Computed values

crystal  system  theory  remark  result
free-standing (111) slab of polar orthorhombic (Pca21) ZrO2 with 10 cation layers  4 adsorbed H2O per face in a 46 Å² cell, negative face given 1 H⁺ taken from the positive face, polar direction c  one-shot HSE06 on r2SCAN+rVV10 orbitals and geometries  this method missed its lab check; some molecules are loosely bound and turn easily; sensitive to the arrangement of H; the k-mesh can miss a band edge  ionization energy from the bulk VBM at the positive polar surface 7.09 eV; IE from the bulk valence band edge (P⁻ face) 6.05 eV
free-standing (111) slab of polar orthorhombic (Pca21) Hf0.5Zr0.5O2 with 4 cation layers  4 H2O adsorbed per side and 1 H⁺ moved to the negative side from the positive side for every 45 Å², alternately stacked Hf and Zr planes, polar direction parallel to c  r2SCAN+rVV10  not checked against measurements; some molecules are loosely bound and turn easily; sensitive to the arrangement of H; the k-mesh can miss a band edge  ionisation energy of the positively polarised face 6.01 eV; ionization energy (IE) at the face with negative polarization charge 5.39 eV; electron affinity χ of the positively poled surface 1.34 eV; electron affinity (EA) on the face with negative polarisation charge 0.73 eV; calculated bandgap energy (counting any surface states) 4.7 eV
unsupported 5-cation-layer HfO2 (111) slab cleaved from the centrosymmetric orthorhombic Pbcn phase  indices based on a 4.9 × 5.7 × 5.2 Å unit cell, bare surfaces  r2SCAN+rVV10  the same calculation in HSE06 missed its lab check; the k-mesh can miss a band edge  IE from the bulk valence band edge (two-face mean) 7.87 eV
unsupported (110) nanosheet of 2 cation layers taken from the Pbcn polymorph of TiO2 (isostructural with α-PbO2)  indices based on a 4.5 × 5.5 × 4.9 Å unit cell, bare surfaces  HSE06 on r2SCAN+rVV10 geometries  not checked against measurements; the k-mesh can miss a band edge  mean ionization potential (IP) of the top and bottom surfaces 8.58 eV; electron affinity averaged over both surfaces 4.08 eV; calculated bandgap energy (counting any surface states) 4.5 eV